Simulation summary

KSrBiCl₆ [#163] / r²SCAN + spin-orbit coupling / valence-band spin splitting: 0.00 meV / linear-in-k valence-band spin-splitting parameter: 0.00 eV Å / spin splitting of the conduction band: 0.00 meV / conduction-band spin-splitting coefficient α: 0.00 eV Å
YSc(AsO4)2 [I-4m2] / r²SCAN + spin-orbit coupling / valence-band spin splitting: 0.00 meV / spin splitting of the conduction band: 0.00 meV
silver lanthanum tungstate [#2] / r²SCAN + spin-orbit coupling / valence-band spin splitting: 0.00 meV / linear-in-k valence-band spin-splitting parameter: 0.00 eV Å / spin splitting of the conduction band: 0.00 meV / conduction-band spin-splitting coefficient α: 0.00 eV Å
KLi2Br3 [Immm] / r²SCAN + spin-orbit coupling / valence-band spin splitting: 0.00 meV / linear-in-k valence-band spin-splitting parameter: 0.00 eV Å / spin splitting of the conduction band: 0.00 meV / conduction-band spin-splitting coefficient α: 0.00 eV Å